First-principles data

## tetragonal ZnSnAs<sub>2</sub>(110)/tetragonal BaTiO<sub>3</sub>(100) junction, coincidence cell 3
r²SCAN+rVV10 results
work of separation: 0.654 J m⁻²
minimum interfacial distance: 2.06 Å
interface dipole: 0.0166 eV

## P63mc BeO(10-10) on P6322 BaAl2O4(10-10), fit 2
r²SCAN+rVV10 results
work of separation: 1.77 J m⁻²
minimum interfacial distance: 1.62 Å
interface dipole: 2.33 eV

## hexagonal AuSn(0001)/orthorhombic AlGaN<sub>2</sub>(100) [wurtzite (11-20)] junction
r²SCAN+rVV10 results
remark: this method failed a lab check: work of separation
work of separation: 1.47 J m⁻²

## trigonal BaMg<sub>2</sub>As<sub>2</sub>(0001)/tetragonal TeO<sub>2</sub>(110) junction
r²SCAN+rVV10 results
work of separation: 0.925 J m⁻²
minimum interfacial distance: 1.92 Å
interface dipole: -0.124 eV

## P63/mmc Er(0001) on Pm-3m Pd3Sn(111)
r²SCAN+rVV10 results
work of separation: 3.39 J m⁻²
minimum interfacial distance: 2.61 Å
ΔΦ (film relative to the substrate): -1.48 eV

## trigonal AgScSe<sub>2</sub>(0001)/trigonal La<sub>2</sub>O<sub>3</sub>(0001) junction
r²SCAN+rVV10 results
work of separation: 0.885 J m⁻²
minimum interfacial distance: 2.17 Å
interface dipole: 0.156 eV

## cubic YNi<sub>2</sub>(111)/cubic Cu(100) junction, coincidence cell 4
r²SCAN+rVV10 results
work of separation: 3.07 J m⁻²
minimum interfacial distance: 2.40 Å
ΔΦ (film relative to the substrate): -0.887 eV

## Fm-3m Li2O(111) on P63/mmc InGaO3(0001)
r²SCAN+rVV10 results
work of separation: 0.554 J m⁻²
minimum interfacial distance: 1.93 Å
interface dipole: -0.0329 eV